single Mo adatom on the Ru(0001) surface alloy with 25 at.% Ti in the outermost layer by r2SCAN+rVV10 (remark: this method missed its lab check on metal adatoms; the added element's arrangement is assumed) -> atomic adsorption energy with respect to the isolated atom (negative means binding) -5.548 eV
Si(111) surface with each outermost Si atom capped by one H atom, Cl atom (in ClF, which has no bond to the surface; bonded to F) of reacted ClF3 (split into ClF (with no bond to the surface) and 2 × F (on Si)), coverage 0.87 × 10¹⁴ cm⁻² by r2SCAN ΔSCF on r2SCAN+rVV10 geometries (remark: other products may be lower; less sure, as electrons probably drifted into a level that the hole pulls down; a charge-transfer final state, so the main line may lie higher) -> Cl 2p3/2 BE (vs. E_vac of the adsorbate-free surface, one-point calibration to experiment) 204.24 eV
otherwise H-passivated Si(001)-2×1 surface, reaction NH3(g) → NH2* + H* (dissociative adsorption; NH2 goes to the Si atom and H to the Ge atom) at the two atoms of one dimer (bare Si and bare Ge), in-plane supercell area 2.36 nm² by transition-state theory on RPBE//r2SCAN+rVV10 (remark: r2SCAN+rVV10 missed its lab check on barriers) -> common logarithm of the rate constant in s⁻¹ for the adsorbed reactant to cross the barrier at 1000 °C 9.5
gaseous Zr(OtBu)⁻, triplet, anion of: (tert-butoxo)zirconium by B2GP-PLYP-D3(BJ)//ωB97X-D3(BJ) (remark: the singlet is spin-contaminated, so the true gap is probably about twice this; spin-contaminated) -> S–T gap E_singlet − E_triplet (without ZPVE) 0.22 eV
amorphous InGaZnO4, O atom (neighbours Zn at 1.88 Å (which has 4 O), Zn at 1.98 Å (3 O), Zn at 2.04 Å (4 O), In at 2.49 Å (6 O); 2.61 Å from the defect) at an O vacancy holding one H (charge +1; as H on metal; the missing O was bonded to 1 In and 3 Zn; nearest metals Zn at 1.8 Å, Zn at 2.0 Å, In at 2.2 Å, Zn at 2.6 Å and Ga at 3.3 Å) by r2SCAN (remark: such values missed their lab check; a learned potential made the glass) -> oxygen-17 quadrupolar coupling C_Q -1.77 MHz, EFG asymmetry parameter η 0.43
[In(C6H6O7)(H2O)4]⁺ dissolved in water, pentagonal bipyramidal, singlet, ligand bound by 1 alcohol OH and 2 carboxyl O, protonated at carboxyl O and coordinated alcohol O; ligand, in any protonation state: citrate by B3LYP-D4/C-PCM with 12 explicit outer waters -> average bond distance between In and the carboxyl O of the ligand 2.192 Å, mean bond length from In to the ligand's alcohol OH 2.356 Å, average In–Ow bond distance 2.253 Å, total number of HBs donated to the outer solvating waters 8, hydrogen-bond number NHB (donor: outer waters, acceptor: solute) 4
Cl atom transfer from adsorbed SiClCH3 to the Si-terminated (112) surface of tetragonal WSi2, leaving SiCH3* by rev-vdW-DF2 -> TS Si···Cl distance (bond cleavage) 2.28 Å, abs(ν_imag) at the TS, rigid slab 66 cm-1, net charge on the adsorbate at the saddle point (Bader partitioning) -0.16 e, ZPVE correction to the forward barrier height -0.01 eV
sinoite (Si2ON2), fluorine atom occupying an oxygen lattice site by r2SCAN -> minimum F–Si interatomic distance in charge state -1 1.81 Å, off-center displacement of F (charge state -1) 1.53 Å
dissociation of adsorbed CH3C(CH2)N into adsorbed CH3C(CH)N and H on the Co/Si-terminated CoSi(100) surface by rev-vdW-DF2 (remark: this method missed its lab check) -> transition-state energy relative to the adsorbed reactant 0.61 eV
reaction Mo((CH3)3CN)* → Mo* + (CH3)3CN* on Mo(110) precovered with 10.7 O per nm², slab cell with a surface area of 1.12 nm² by harmonic transition-state theory on optB88-vdW//rev-vdW-DF2 (remark: the same calculation in rev-vdW-DF2 missed its lab check on clean surfaces' barriers; the layer has a lower arrangement that the search missed; the layer rearranges into a higher form than its reference, and a lower one may exist; no saddle, and the path may rise further) -> log10(k_rev/s⁻¹) at 300 °C, per site at unit coverages 5.4
solid Al(C3H9As)Cl3 (C3H9As has SMILES C[As](C)C), hypothetical molecular crystal isostructural with its gallium counterpart, space group P21/m, 2 formula units per primitive cell by r2SCAN-D4//rev-vdW-DF2 (remark: the same calculation in rev-vdW-DF2 missed its lab check on differences between like compounds) -> static sublimation energy without vibrational contributions 98.5 kJ mol⁻¹, sublimation enthalpy ΔH_sub at 298 K 93.2 kJ mol⁻¹, ΔE_disp (D4 part of the static sublimation energy) 44.5 kJ mol⁻¹
bare monoclinic HfO2(001), ordered monolayer of the thiol C6H6S (R-SH → RS* + H*, R = phenyl, H* on a surface anion), 3.79 molecules per nm², 2 per cell by rev-vdW-DF2 (remark: not checked against measurements) -> grafting energy per molecule from the vapour onto the ungrafted surface (favourable when negative) -1.67 eV, reaction energy per unit area relative to the uncoated surface and gas-phase molecules (negative = favorable) -6.3 eV/nm²